Computed values

- Zn2GaAl3O8 (Cm): MACE-MPA-0 (machine-learned potential) Hill shear modulus 72.12 GPa, Young's modulus E in the Hill approximation 191.3 GPa, Hill-averaged Poisson ratio 0.326, polycrystalline P-wave velocity 7.702 km s⁻¹, polycrystalline transverse sound velocity 3.911 km s⁻¹, θD^el 599.8 K
- Ga₂SeTe₂ (Imm2, #44): DFT-PBEsol Hill shear modulus 17.82 GPa, Young's modulus E in the Hill approximation 43.96 GPa, Hill-averaged Poisson ratio 0.233, polycrystalline P-wave velocity 3.065 km s⁻¹, polycrystalline transverse sound velocity 1.808 km s⁻¹
- Ag₅Ga₂ (P-1, #2): PET-OMat-S (machine-learned potential) Hill shear modulus 12.30 GPa, Young's modulus E in the Hill approximation 35.04 GPa, Hill-averaged Poisson ratio 0.424, polycrystalline P-wave velocity 3.194 km s⁻¹, polycrystalline transverse sound velocity 1.160 km s⁻¹, θD^el 150.8 K
- C₅H₃I₂N (Fmm2, #42): DFT (LDA) Hill shear modulus 6.07 GPa, Young's modulus E in the Hill approximation 16.23 GPa, Hill-averaged Poisson ratio 0.337